Task: estimate the HSE06+D3 result for SrBi4Te7 in P-3m1.
Answer: formation energy -0.52 eV per atom

Q: What does r2SCANh give for ordered Cu2Hg0.875Zn0.125GeS4 in Cm?
A: The formation energy is -0.44 eV per atom.

Task: estimate the r2SCAN result for Er4Cu5P7 in I-42m.
Answer: formation energy -0.93 eV per atom

Task: estimate the r2SCAN+D4 result for Ge(SeO3)2 in P21/c.
Answer: formation energy -1.16 eV per atom

Q: What does HSEsol give for PbCu7In8Te16 in I-4?
A: The formation energy is -0.34 eV per atom.

Task: estimate the r2SCANh result for Au8Sc7CrS16 in R-3m.
Answer: formation energy -1.35 eV per atom

Task: estimate the r2SCAN result for Ti2In4N in P-3m1 (no spin).
Answer: formation energy -0.62 eV per atom

Task: estimate the r2SCAN result for Cs2GeSe3 in C2/m.
Answer: formation energy -1.07 eV per atom

Q: What does r2SCAN give for La3IrPt in C2/m?
A: The formation energy is -0.89 eV per atom.

Q: What does r2SCAN give for Fe8RuSe15 in R3?
A: The formation energy is -0.14 eV per atom.

Task: estimate the r2SCAN result for Sr2Ag(AsO4)2 in C2/m.
Answer: formation energy -1.94 eV per atom

Task: estimate the r2SCAN result for LaMn2Ge2 in I4/mmm.
Answer: formation energy -0.66 eV per atom

Q: What does HSE06 give for TlBiS2 (thallium bismuth disulfide) in P21/c?
A: The formation energy is -0.36 eV per atom.

Q: What does r2SCAN give for Zr3IrS in Cmcm?
A: The formation energy is -1.19 eV per atom.

Task: estimate the r2SCAN result for MgCu5 in F-43m.
Answer: formation energy 0.00 eV per atom

Task: estimate the HSE06+D3 result for Bi2OS2 in P4/nmm.
Answer: formation energy -0.71 eV per atom

As measured, TlI (Cmcm) has a formation enthalpy of -29.6 kcal/mol, or -0.642 eV/atom (single crystal, 298 K).
Q: What does optB86b-vdW give for yellow thallium monoiodide?
A: The formation energy is -0.64 eV per atom.

Q: What does r2SCAN give for LiSc2Au3 in P4/mmm?
A: The formation energy is -0.76 eV per atom.

Q: What does r2SCAN give for Ca3Mg7Sn4 in C2/m?
A: The formation energy is -0.42 eV per atom.

As measured, BiCuTe2 (phase not stated) has a formation enthalpy of -61.3 kJ/mol (298 K, EMF).
Q: What does r2SCAN+rVV10 give for BiCuTe2 in Pnma?
A: The formation energy is -0.14 eV per atom.

Q: What does r2SCAN give for Mn6Fe7 in R-3m?
A: The formation energy is 0.03 eV per atom.

Q: What does r2SCAN+rVV10 give for ilmenite-type TlSbO3?
A: The formation energy is -1.43 eV per atom.

Task: estimate the r2SCAN result for Zr2Au3Al4 in Cmce.
Answer: formation energy -0.61 eV per atom

In experiments on Nb2O5 (high-temperature form, P2/m), the formation enthalpy is -454 kcal/mol (298 K).
Q: What does HSE06 give for N-diniobium pentoxide?
A: The formation energy is -2.75 eV per atom.

Q: What does r2SCAN give for La2NiGaSi2 in Imm2?
A: The formation energy is -0.79 eV per atom.

Task: estimate the HSE06 result for MgGa2O4 in P4122.
Answer: formation energy -2.25 eV per atom

Q: What does r2SCAN give for Ca3Ga2N4 in C2/c?
A: The formation energy is -0.93 eV per atom.

Task: estimate the r2SCAN result for Bi3GaS6 in Cmc21.
Answer: formation energy -0.49 eV per atom

Q: What does r2SCAN give for Li24Nb7VO32 in R3m?
A: The formation energy is -2.61 eV per atom.

Task: estimate the optB86b-vdW result for La4Sn2I3 in P-3m1.
Answer: formation energy -1.13 eV per atom

Task: estimate the HSEsol result for chalcopyrite copper aluminium disulphide in I-42d.
Answer: formation energy -1.00 eV per atom

Task: estimate the r2SCANh result for LuSc7Al24N32 in Cmm2.
Answer: formation energy -1.57 eV per atom